Calculated properties

an α-In2Se3-type monolayer of Al2S2Se (S-Al-S-Al-Se from the bottom), the polar form is the one with its fourfold metal below, uniform polarization reversal at fixed lattice, starting with the fourfold metal below and sixfold above, s is the path length over all atoms | r2SCAN+rVV10 (remark: not checked against measurements) | Δz of the middle anion above the metals' average at s = 4.45 Å: -0.33 angstrom
cubic yttrium sesquioxide, complex formed by a native O interstitial and a native O interstitial (O_i–O_i), defect charge 0, C1 point symmetry | PBEsol at r2SCAN's lattice | shortest O–O bond length at the defect: 1.461 angstrom | 2nd shortest O-O bond at the defect site: 1.470 angstrom
TiSi2 (Fddd), free-standing 1.24 nm thick (111) film, with a the shortest axis and c the longest, 20 atomic layers, both faces Si-terminated and cut 0.28 Å above the next Si layer, with 4.4 Cl atoms/nm² adsorbed in an ordered layer on the top face | RPBE on rescaled r2SCAN geometries (remark: not checked against measurements; for the clean film: partly reconstructed from the ideal cut) | energy of adsorption per chlorine atom from 1/2 Cl2, negative when bound, neglecting zero-point vibrations: -1.70 eV
aluminium arsenide (F-43m), knocked-on arsenic atom, T = 0 K, 144 atoms, CN = 4 (Al), initial velocity along [0.32 -0.48 1], 26° off the PKA→bonded neighbor vector, impact parameter b = 1.1 Å to Al 2.2 Å ahead | r2SCAN molecular dynamics (remark: not checked against measurements; from the kinematics of one head-on collision with a free atom) | E_min of Xe ions to transfer Ed (any surviving defect): 19.5 eV | threshold electron energy for any lasting knock-on damage: 432 keV